Calculated properties

According to HSE06//r²SCAN+rVV10, the reaction H(surface) + HF(g) → F(surface) + H2(g) on Ge(111) with top-site H termination (one H per top Ge atom) and 4.8 F per nm² substituted for H (1.25 nm² supercell) (remark: r2SCAN+rVV10 missed its lab check on metals) has a cumulative average reaction energy up to this coverage, starting from zero of -0.14 eV and a ΔE$_{r}$ averaged over the coverage interval starting at 2.4 nm⁻² and ending at this coverage of -0.08 eV.
According to rev-vdW-DF2//r²SCAN+rVV10, the reaction N(surface) + 3/2 Br2(g) → 3 Br(surface) + 1/2 N2(g) on originally adsorbate-free β-Si$_{3}$N$_{4}$(10-10) with 4.5 × 10¹⁴ N atoms/cm² each replaced by 3 Br (1.32 nm² supercell) (remark: not checked against measurements; a rebuilt layer, which a real surface needn't reach) has a cumulative average reaction energy up to this coverage, starting from zero of -3.98 eV.
According to r²SCAN+rVV10, the reaction HF(g) → HF(surface, split or whole) on initially bare Si(111)-(2×2) adatom–rest-atom surface after adsorption of 0.7 HF per nm² (1.53 nm² supercell) (remark: this method missed its lab check on metals; a rebuilt layer, which a real surface needn't reach) has a cumulative average reaction energy up to this coverage, starting from zero of -3.22 eV.
According to RPBE//r²SCAN+rVV10, the reaction H2O(g) → O(surface) + H2(g) on initially bare NiSi(010), in the setting Pnma, whose b is the shortest axis, after adsorbing 14.2 O per nm² (1.13 nm² cell) (remark: not checked against measurements; a rebuilt layer, which a real surface needn't reach; the starting surface has a lower form) has a cumulative average reaction energy up to this coverage, starting from zero of -1.11 eV.